Calculations on MnCoCuGe2 (Pmma, No. 51) with r2SCAN meta-GGA yield a nearest neighbours (Co–Ge) of 2.38 Å, a nearest neighbours (Mn–Ge) of 2.48 Å and a nearest neighbours (Cu–Cu) of 2.52 Å.
With r2SCAN meta-GGA, we obtain for PbHg3F8 (Pm-3m, No. 221) a nearest neighbours (Hg–F) of 2.42 Å and a nearest neighbours (Pb–F) of 2.49 Å.
Calculations on Sc6Te3Se2S (C2/m, No. 12) with r2SCAN meta-GGA yield a nearest neighbours (Sc–S) of 2.48 Å, a nearest neighbours (Sc–Se) of 2.76 Å and a nearest neighbours (Sc–Te) of 2.92 Å.
With r2SCAN meta-GGA, we obtain for YIrBi (P-62m, No. 189) a nearest neighbours (Ir–Bi) of 2.82 Å and a nearest neighbours (Y–Ir) of 3.03 Å.